DFT results

Compound	Space group	Theory	Median of the optical transition energies [eV]
Mg2C	Fm-3m	DFT-PBEsol	4.176